| formula | space group | system | method | remark | lattice thermal conductivity within one 100 nm grain (a) [W/(m K)] | lattice thermal conductivity within one 100 nm grain (b) [W/(m K)] | lattice thermal conductivity within one 100 nm grain (c) [W/(m K)] |
|---|---|---|---|---|---|---|---|
| VSrO$_3$Cl | Pnma | at 600 K | r2SCAN | - | 0.81 | 2.7 | 0.86 |
| YbBi2O4Cl | P4/mmm | at 600 K | r2SCAN | - | 4.2 | 4.2 | 0.61 |
| defect chalcopyrite Al$_2$HgS$_4$ | - | at 600 K | r2SCAN | - | 0.87 | 0.87 | 1.0 |
| GaNdBaO$_4$ | P2$_1$2$_1$2$_1$ | at 300 K | r2SCAN | - | 2.1 | 2.0 | 2.0 |
| beta-TcCl$_3$ | - | at 300 K | r2SCAN+rVV10 | - | 6.1 | 6.9 | 1.2 |
| CuSbAs2 | I-42d | at 600 K | r2SCAN+rVV10 | - | 3.0 | 3.0 | 2.8 |
| BaCaTe2 | R-3m | at 300 K | r2SCAN+rVV10 | - | 3.1 | 3.1 | 3.5 |
| LaHBr2 | P63/mmc | at 600 K | r2SCAN+rVV10 | - | 3.0 | 3.0 | 0.40 |
| Na$_4$P$_3$ | Cmcm | at 300 K | r2SCAN | metallic, and in good metals electrons carry most of the heat; the lattice part leaves out scattering by electrons, so may be too high | 1.6 | 1.1 | 1.1 |
| Sr2CuO2Br | R-3m | at 600 K | r2SCAN | - | 2.1 | 2.1 | 1.9 |
| CmTeCl | P4/nmm | at 300 K | r2SCAN+rVV10 | - | 3.2 | 3.2 | 1.7 |
| rosiaite-type MnSb$_2$O$_6$ | - | at 600 K | r2SCAN+U | - | 4.5 | 4.5 | 2.4 |
| CaTl$_2$O$_2$ | R$\bar{3}$m | at 300 K | r2SCAN+rVV10 | - | 4.7 | 4.7 | 0.63 |
| SrBiMnFeO6 | R3 | at 300 K | r2SCAN+U | - | 2.0 | 2.0 | 1.9 |
| AgTbBaTe$_3$ | Cmcm | at 300 K | r2SCAN+rVV10 | - | 1.4 | 0.61 | 1.0 |
| MgSrBaAsP | Cmc2$_1$ | at 300 K | r2SCAN+rVV10 | - | 2.9 | 1.2 | 1.7 |
| MgCd2O3 | Cmc21 | at 300 K | r2SCAN | - | 3.6 | 4.4 | 6.6 |
| AgPdF4 | C2/m | at 300 K | r2SCAN | - | 1.1 | 1.8 | 2.9 |
| Ca$_2$P$_2$Se$_6$ | R$\bar{3}$ | at 300 K | r2SCAN+rVV10 | - | 2.3 | 2.3 | 0.46 |
| ZnErCsSe$_3$ | Cmcm | at 600 K | r2SCAN+rVV10 | - | 1.1 | 0.31 | 0.68 |
| GaBeCuSe$_3$ | Cm | at 300 K | r2SCAN | - | 3.8 | 6.0 | 3.5 |
| PdCdF$_6$ | R$\bar{3}$ | at 300 K | r2SCAN | - | 2.0 | 2.0 | 2.6 |
| RhSrBaO$_3$ | C2/m | at 300 K | r2SCAN | metallic, and in good metals electrons carry most of the heat; the lattice part leaves out scattering by electrons, so may be too high | 2.8 | 5.4 | 2.6 |
| TbTaO4 | P2/c, monoclinic | temp. 600 K | r2SCAN | - | 3.3 | 2.4 | 3.3 |
| NbCa$_2$N$_3$ | Cmc2$_1$ | at 600 K | r2SCAN | - | 4.3 | 4.8 | 7.6 |
| α-PbO2-type GeO$_2$ | Pbcn | at 300 K | r2SCAN | - | 15 | 13 | 18 |
| beta-BeO | - | at 300 K | r2SCAN | - | 70 | 70 | 130 |
| CrGaPdO$_6$ | P4$_2$nm | at 600 K | r2SCAN | - | 5.4 | 5.4 | 6.0 |
| Ga$_5$AgSe$_8$ | C2 | at 600 K | r2SCAN | - | 0.90 | 0.98 | 0.86 |
| wurtzite MnO | P6$_3$mc | at 300 K | r2SCAN+U | - | 11 | 11 | 13 |
| FeCoNiF$_6$ | P4$_2$nm | at 300 K | r2SCAN+U | - | 6.0 | 6.0 | 8.2 |
| Ba3WO6 | R-3 | at 300 K | r2SCAN | - | 1.9 | 1.9 | 1.8 |